crystal & symmetry & functional & remark & result \\
\hline
Mg$_4$CuO$_5$ & #139 & GGA-PBEsol & - & average DOS within approximately ±0.2 eV of the Fermi level 0.304 states/eV per atom \\
Ga$_2$B$_2$N$_3$P & #25 & GGA-PBE & - & average DOS within approximately ±0.2 eV of the Fermi level 0.199 states/eV per atom \\
InGa$_7$P$_5$As$_3$ & #8 & MACE-MPA-0 (machine-learned potential) & - & elastic-constant Debye temperature T$_D$ 346.9 K \\
GeTe & #216 & r²SCAN & doubtful: it includes the strain energy of another functional's geometry & total energy with respect to the NaCl-type structure 282.2 meV per atom \\